1. wurtzite zinc oxide (space group P6₃mc, #186), Sb(Zn) center, charge +2, 1 unpaired electron, no free-carrier scattering, averaged over directions: r2SCAN + T-matrix and Boltzmann transport (remark: this method missed its lab check on dopants that give free carriers; the defect's scattering is probably a little low; leaves out scattering by the defect's spin or reorientation) k_L (300 K, defect conc. 1e17 cm⁻³) 47.9 W/mK, k_L (300 K, defect conc. 1e18 cm⁻³) 46.2 W/mK, phonon contribution to the thermal conductivity at 300 K with 1 × 10¹⁹ defects per cm³ 37.4 W/mK, k_ph (300 K, defect conc. 1e20 cm⁻³) 18.9 W/mK, phononic thermal conductivity at 300 K with 1 × 10²¹ defects per cubic centimetre 4.92 W/mK
2. monoclinic gallium oxide, K(Ga) center, octahedral Ga site, charge -2, no free-carrier scattering, 1e20 defects/cm³, axes b < c < a: PBEsol (partly with r2SCAN force constants) + T-matrix and Boltzmann transport (remark: the same calculation in r2SCAN missed its lab check on dopants that give free carriers; the defect's scattering is probably a little low) lattice contribution to the thermal conductivity parallel to a at 300 K 10.0 W/mK, b-axis lattice thermal conductivity κ_lat at 300 K 16.2 W/mK, κ_lat normal to the ab plane at 300 K 13.2 W/mK
3. 4H-SiC (space group P63mc), Rh on C's site, 4H polytype, quasi-cubic (k) C site, charge -1, Rh relaxed off the site, no free-carrier scattering, 1e20 defects/cm³, averaged over directions: r2SCAN + T-matrix and Boltzmann transport (remark: this method missed its lab check on dopants that give free carriers) lattice thermal conductivity at 300 K with defect scattering from the mass difference only 167 W/mK
4. beta-silicon nitride, C(N) center, 2c (on the threefold axis) N site, charge +1, C relaxed off the site, no free-carrier scattering, 1e20 defects/cm³, averaged over directions: HSE06 (partly with r2SCAN force constants) + T-matrix and Boltzmann transport (remark: the same calculation in r2SCAN missed its lab check on dopants that give free carriers; the defect's scattering is probably a little low; this method makes the pure crystal's conductivity far too high) lattice thermal conductivity (T = 300 K, boundary mean free path Λ_b = 20 nm) 20.3 W/mK, lattice thermal conductivity (T = 300 K, boundary mean free path Λ_b = 100 nm) 45.4 W/mK, lattice thermal conductivity (T = 300 K, boundary mean free path Λ_b = 1000 nm) 91.9 W/mK
5. rutile tin dioxide, Cu(Sn) center, charge -1, 2 unpaired electrons, no free-carrier scattering, averaged over directions: PBEsol (partly with r2SCAN force constants) + T-matrix and Boltzmann transport (remark: the same calculation in r2SCAN missed its lab check on dopants that give free carriers; the defect's scattering is probably a little low; leaves out scattering by the defect's spin or reorientation) k_L (300 K, defect conc. 1e17 cm⁻³) 38.4 W/mK, k_L (300 K, defect conc. 1e18 cm⁻³) 38.3 W/mK, phonon contribution to the thermal conductivity at 300 K with 1 × 10¹⁹ defects per cm³ 37.6 W/mK, k_ph (300 K, defect conc. 1e20 cm⁻³) 32.5 W/mK, phononic thermal conductivity at 300 K with 1 × 10²¹ defects per cubic centimetre 18.6 W/mK
6. ZnInGaO4 (space group R3m), V on Ga's site, ordered model, charge +2, no free-carrier scattering, 1e20 defects/cm³: PBEsol (partly with r2SCAN force constants) + T-matrix and Boltzmann transport (remark: the same calculation in r2SCAN missed its lab check on dopants that give free carriers; the defect's scattering is probably a little low; the real, disordered material conducts heat much less well) phonon thermal conductivity parallel to the c-axis at T = 300 K 15.8 W/mK
7. carbon (C) (space group Fd3̄m, #227), W(C) center, charge +2, W relaxed off the site, no free-carrier scattering: r2SCAN + T-matrix and Boltzmann transport (remark: this method missed its lab check on dopants that give free carriers; rough, as it's largely extrapolated to long waves) phononic thermal conductivity at 300 K with 1 × 10²¹ defects per cubic centimetre 71.4 W/mK
8. zinc-blende ZnSe, Sb(Zn) center, charge +1, no free-carrier scattering, 1e20 defects/cm³: r2SCAN + T-matrix and Boltzmann transport (remark: this method missed its lab check on dopants that give free carriers) lattice thermal conductivity at 300 K with defect scattering from the mass difference only 16.0 W/mK